First-principles data

## K₂PmDySe₄ (space group P2/m)
r2SCAN+rVV10 results
remark: 4f levels left out
E above hull: 3 meV/atom
density: 4.98 g/cm³